Calculated properties

PBE+D3 gives a sheet of CdI2 an ionization potential of 6.3 eV.